Calculated properties

the aqueous cleavage of the Si-O bond of SiH2(OSiH3)-OSiH3 (a cluster model of hydrogen silsesquioxane) by water (helped by H3PO4), 3 further explicit waters, etchant at 1 mol/L, associative path by ωB97M-V/SMD//B3LYP-D4 (remark: this method missed its lab check) → electronic part (gas phase) of the Gibbs activation barrier at 25 °C 25.4 kJ mol⁻¹, continuum solvation component of the Gibbs free energy barrier at 25 °C 0.1 kJ mol⁻¹, ZPE part of the Gibbs barrier (25 °C) -3.5 kJ mol⁻¹, thermal enthalpy part of the Gibbs energy barrier at 25 °C -3.4 kJ mol⁻¹, entropic contribution (−TΔS‡) to the Gibbs free energy of activation at 25 °C 62.9 kJ mol⁻¹
H3PO4-assisted hydrolysis of the Si–N bond in the SiCN cluster model Si(NH2)3-N(CH3)SiH3 in aqueous solution, 3 further explicit waters, etchant at 1 mol/L, associative path by ωB97M-V/SMD//B3LYP-D4 (remark: this method missed its lab check; probably overstates the barrier, as another protonated group would leave first; rough, as its top isn't a saddle; B3LYP-D4 and ωB97M-V disagree, so the saddle may be misplaced; ωB97M-V's Si-N barriers are far below those from measured etch rates) → electronic part (gas phase) of the Gibbs activation barrier at 25 °C 155.7 kJ mol⁻¹, continuum solvation component of the Gibbs free energy barrier at 25 °C -63.0 kJ mol⁻¹, ZPE part of the Gibbs barrier (25 °C) -12.9 kJ mol⁻¹, thermal enthalpy part of the Gibbs energy barrier at 25 °C -3.1 kJ mol⁻¹, entropic contribution (−TΔS‡) to the Gibbs free energy of activation at 25 °C 3.6 kJ mol⁻¹